{"compound": "Mo4VSi3", "space_group": "I4/mcm", "method": "DFT-r2SCAN", "shear modulus [GPa]": 133, "Young's modulus [GPa]": 340}
{"compound": "Sn5Te6", "space_group": "C2/m", "method": "DFT-r2SCAN", "shear modulus [GPa]": 16, "Young's modulus [GPa]": 42}